Relaxed structures from a DFT study of N on Ge's site next to interstitial O in Ge (Fd-3m); at the measured lattice

They can include metastable forms, forms that only their symmetry keeps from distorting, and reference structures, such as a clean host or a free molecule. Many lattices were held, and may come from another functional. Learned potentials proposed many of the starting structures, and made any amorphous part.

A supercell with the defect (63 Ge, 1 N and 1 O atoms, charge +1), relaxed in r2SCAN:
65
Lattice="-11.3141 0.0001 0 -0.0001 11.3155 0 0 0 -11.3156" pbc="T T T"
Ge -2.206 3.451 -10.761
Ge -10.601 0.702 -10.575
Ge -4.507 1.15 -10.642
Ge -7.781 3.527 -10.635
Ge -10.636 6.336 -10.614
Ge -4.955 6.371 -10.575
Ge -7.798 9.174 -10.581
Ge -2.131 9.191 -10.635
Ge -0.742 2.118 -9.224
Ge -6.284 2.213 -9.227
Ge -9.184 4.947 -9.218
Ge -3.539 4.916 -9.224
Ge -6.356 7.792 -9.173
Ge -0.711 7.788 -9.218
Ge -9.18 10.616 -9.173
Ge -3.444 10.689 -9.227
Ge -7.727 0.72 -7.805
Ge -10.613 3.555 -7.803
Ge -7.779 6.353 -7.787
Ge -2.103 6.359 -7.803
Ge -10.619 9.194 -7.787
Ge -4.937 9.245 -7.805
Ge -2.098 0.726 -7.738
Ge -4.931 3.559 -7.738
Ge -9.175 2.137 -6.358
Ge -6.375 4.935 -6.362
Ge -0.686 4.971 -6.372
Ge -9.206 7.766 -6.396
Ge -3.521 7.797 -6.358
Ge -6.353 10.62 -6.364
Ge -0.722 10.598 -6.362
Ge -3.533 2.125 -6.332
Ge -10.673 0.707 -4.956
Ge -2.101 3.556 -4.957
Ge -4.95 6.299 -4.956
Ge -7.795 9.177 -4.997
Ge -4.956 0.701 -4.926
Ge -7.727 3.521 -4.889
Ge -10.596 6.376 -4.942
Ge -2.136 9.245 -4.889
Ge -6.386 7.713 -3.622
Ge -9.259 10.586 -3.621
Ge -0.751 2.16 -3.486
Ge -3.497 4.906 -3.486
Ge -9.173 4.951 -3.535
Ge -0.707 7.799 -3.535
Ge -6.299 2.077 -3.429
Ge -3.58 10.673 -3.429
Ge -7.9 0.678 -2.211
Ge -4.98 9.072 -2.212
Ge -10.588 3.543 -2.124
Ge -7.741 6.331 -2.124
Ge -2.114 6.384 -2.124
Ge -10.641 9.232 -2.124
Ge -2.276 0.917 -1.918
Ge -4.74 3.381 -1.918
Ge -6.558 10.414 -0.979
O -5.305 0.351 -0.662
Ge -9.208 2.098 -0.709
Ge -6.293 4.904 -0.672
Ge -0.723 4.934 -0.747
Ge -9.209 7.763 -0.71
Ge -3.559 7.764 -0.71
Ge -0.753 10.679 -0.672
N -3.391 2.266 -0.622

A supercell with the defect (63 Ge, 1 N and 1 O atoms, charge +1), relaxed in HSE06:
65
Lattice="-11.3141 0.0001 0 -0.0001 11.3155 0 0 0 -11.3156" pbc="T T T"
Ge -2.215 3.443 -10.769
Ge -10.601 0.707 -10.583
Ge -4.51 1.147 -10.642
Ge -7.779 3.533 -10.628
Ge -10.637 6.335 -10.612
Ge -4.95 6.371 -10.583
Ge -7.802 9.171 -10.587
Ge -2.125 9.193 -10.628
Ge -0.744 2.118 -9.229
Ge -6.282 2.214 -9.225
Ge -3.539 4.914 -9.229
Ge -9.185 4.95 -9.213
Ge -6.355 7.79 -9.182
Ge -0.707 7.787 -9.213
Ge -9.182 10.617 -9.182
Ge -3.443 10.691 -9.225
Ge -7.728 0.717 -7.808
Ge -10.614 3.551 -7.802
Ge -7.776 6.358 -7.785
Ge -2.107 6.358 -7.802
Ge -10.614 9.196 -7.785
Ge -4.94 9.244 -7.808
Ge -2.097 0.726 -7.738
Ge -4.931 3.561 -7.739
Ge -9.173 2.134 -6.358
Ge -6.372 4.94 -6.363
Ge -0.69 4.967 -6.373
Ge -9.2 7.772 -6.393
Ge -3.524 7.799 -6.358
Ge -6.355 10.618 -6.367
Ge -0.718 10.601 -6.363
Ge -3.531 2.127 -6.336
Ge -10.675 0.712 -4.952
Ge -2.104 3.553 -4.954
Ge -4.946 6.297 -4.952
Ge -7.792 9.18 -4.99
Ge -4.955 0.702 -4.935
Ge -7.723 3.523 -4.89
Ge -10.597 6.375 -4.948
Ge -2.135 9.249 -4.89
Ge -6.382 7.712 -3.619
Ge -9.26 10.59 -3.619
Ge -0.754 2.161 -3.481
Ge -3.496 4.903 -3.481
Ge -9.175 4.951 -3.54
Ge -0.707 7.797 -3.54
Ge -6.294 2.075 -3.432
Ge -3.583 10.678 -3.432
Ge -7.9 0.681 -2.211
Ge -4.976 9.073 -2.211
Ge -10.588 3.544 -2.124
Ge -7.741 6.328 -2.125
Ge -2.113 6.384 -2.124
Ge -10.644 9.232 -2.125
Ge -2.287 0.923 -1.911
Ge -4.734 3.37 -1.911
Ge -6.561 10.411 -0.981
Ge -9.202 2.107 -0.709
Ge -6.29 4.901 -0.674
Ge -0.724 4.934 -0.747
Ge -9.211 7.761 -0.713
Ge -3.551 7.77 -0.709
Ge -0.757 10.683 -0.674
O -5.323 0.333 -0.627
N -3.4 2.257 -0.626

A supercell with the defect (63 Ge, 1 N and 1 O atoms, charge +1), relaxed in PBEsol:
65
Lattice="-11.3141 0.0001 0 -0.0001 11.3155 0 0 0 -11.3156" pbc="T T T"
Ge -2.203 3.454 -10.764
Ge -4.503 1.154 -10.652
Ge -10.605 0.704 -10.576
Ge -7.784 3.532 -10.632
Ge -10.632 6.34 -10.616
Ge -4.954 6.367 -10.576
Ge -7.792 9.18 -10.582
Ge -2.126 9.189 -10.632
Ge -0.747 2.118 -9.225
Ge -6.285 2.21 -9.231
Ge -9.188 4.948 -9.214
Ge -3.539 4.911 -9.225
Ge -6.356 7.789 -9.176
Ge -0.71 7.784 -9.214
Ge -9.183 10.616 -9.176
Ge -3.447 10.688 -9.231
Ge -7.732 0.718 -7.805
Ge -10.616 3.55 -7.8
Ge -7.781 6.354 -7.787
Ge -2.108 6.356 -7.8
Ge -10.618 9.192 -7.787
Ge -4.939 9.241 -7.805
Ge -2.103 0.725 -7.738
Ge -4.933 3.554 -7.738
Ge -9.174 2.137 -6.353
Ge -6.378 4.935 -6.365
Ge -0.691 4.966 -6.371
Ge -9.204 7.768 -6.394
Ge -3.52 7.798 -6.353
Ge -6.355 10.617 -6.368
Ge -0.723 10.595 -6.365
Ge -3.535 2.122 -6.332
Ge -10.68 0.707 -4.955
Ge -2.106 3.551 -4.953
Ge -4.95 6.292 -4.955
Ge -7.794 9.179 -4.995
Ge -4.958 0.699 -4.93
Ge -7.723 3.522 -4.882
Ge -10.599 6.373 -4.946
Ge -2.136 9.249 -4.883
Ge -6.385 7.712 -3.622
Ge -9.26 10.588 -3.622
Ge -0.759 2.154 -3.48
Ge -3.503 4.899 -3.48
Ge -9.174 4.954 -3.535
Ge -0.704 7.798 -3.535
Ge -6.29 2.08 -3.426
Ge -3.578 10.683 -3.426
Ge -7.902 0.686 -2.212
Ge -4.971 9.07 -2.212
Ge -10.59 3.542 -2.126
Ge -7.738 6.33 -2.121
Ge -2.115 6.382 -2.126
Ge -10.642 9.234 -2.121
Ge -2.288 0.926 -1.907
Ge -4.731 3.369 -1.907
Ge -6.556 10.416 -0.986
O -5.293 0.363 -0.695
Ge -9.209 2.104 -0.707
Ge -6.288 4.899 -0.675
Ge -0.717 4.941 -0.749
Ge -9.202 7.77 -0.711
Ge -3.554 7.763 -0.707
Ge -0.759 10.685 -0.675
N -3.385 2.272 -0.626

A supercell with the defect (63 Ge, 1 N and 1 O atoms, charge +1), relaxed in RPBE:
65
Lattice="-11.3141 0.0001 0 -0.0001 11.3155 0 0 0 -11.3156" pbc="T T T"
Ge -2.194 3.463 -10.756
Ge -10.606 0.705 -10.576
Ge -4.508 1.149 -10.645
Ge -7.783 3.531 -10.635
Ge -10.63 6.342 -10.615
Ge -4.953 6.366 -10.576
Ge -7.792 9.18 -10.572
Ge -2.126 9.189 -10.635
Ge -0.745 2.121 -9.22
Ge -6.291 2.204 -9.231
Ge -9.188 4.947 -9.215
Ge -3.536 4.913 -9.22
Ge -6.353 7.787 -9.172
Ge -0.711 7.785 -9.215
Ge -9.185 10.619 -9.172
Ge -3.453 10.682 -9.231
Ge -7.73 0.72 -7.803
Ge -10.613 3.549 -7.797
Ge -7.781 6.354 -7.786
Ge -2.109 6.359 -7.797
Ge -10.618 9.192 -7.787
Ge -4.937 9.242 -7.803
Ge -2.106 0.723 -7.741
Ge -4.934 3.551 -7.741
Ge -9.171 2.138 -6.35
Ge -6.379 4.932 -6.366
Ge -0.691 4.967 -6.371
Ge -9.205 7.767 -6.394
Ge -3.52 7.801 -6.35
Ge -6.355 10.617 -6.365
Ge -0.726 10.594 -6.366
Ge -3.536 2.121 -6.333
Ge -10.682 0.711 -4.96
Ge -2.106 3.551 -4.955
Ge -4.946 6.29 -4.96
Ge -7.794 9.178 -4.995
Ge -4.958 0.7 -4.929
Ge -7.72 3.52 -4.879
Ge -10.599 6.373 -4.944
Ge -2.138 9.252 -4.879
Ge -6.385 7.707 -3.627
Ge -9.265 10.587 -3.627
Ge -0.757 2.153 -3.483
Ge -3.504 4.901 -3.483
Ge -9.174 4.953 -3.535
Ge -0.704 7.798 -3.535
Ge -6.29 2.08 -3.423
Ge -3.577 10.682 -3.423
Ge -7.908 0.685 -2.215
Ge -4.972 9.064 -2.215
Ge -10.589 3.541 -2.127
Ge -7.739 6.332 -2.119
Ge -2.116 6.383 -2.127
Ge -10.64 9.234 -2.119
Ge -2.283 0.924 -1.913
Ge -4.733 3.375 -1.913
Ge -6.565 10.407 -0.986
O -5.29 0.366 -0.708
Ge -9.209 2.103 -0.706
Ge -6.288 4.9 -0.679
Ge -0.714 4.944 -0.749
Ge -9.2 7.773 -0.708
Ge -3.555 7.763 -0.706
Ge -0.758 10.685 -0.679
N -3.38 2.278 -0.625
